Formula & System & Method & Remark & Energy of the adsorbed products relative to the separated reactants [eV] & ΔE$_{rxn}$ (separated reactants → separated products) [eV] \\
\hline
amorphous HfO2 with 6.7 OH per nm² & reaction O-[C6H15Si]* + Hf(NMe2)4 → O-Hf(NMe2)3* + [C6H15Si]NMe2 (Hf(NMe2)4 = tetrakis(dimethylamido)hafnium) at a full inhibitor layer of butyl(dimethylamino)dimethylsilane (bound by SiMe2(nBu)(NMe2) + H* → SiC6H15* + C2H7N; 2.5 per nm²), less one molecule per cell,, 1.19 nm² cell & optB88-vdW//r²SCAN+rVV10 & not checked against measurements; one patch of a glass that a learned potential made; other bonds change too & -0.17 & -1.02 \\